First-principles data

## ordered Hf0.5Ti0.5N in Pmmn, orthorhombic
r2SCAN results
average DOS within approximately ±0.2 eV of the Fermi level: 0.361 states/eV per atom

## ScMn2Sb2 in P-3m1, -2.4% biaxial strain in the (0001) plane
PW91 results
average DOS within approximately ±0.2 eV of the Fermi level: 0.936 states/eV per atom
maximum local spin moment: 3.206 μB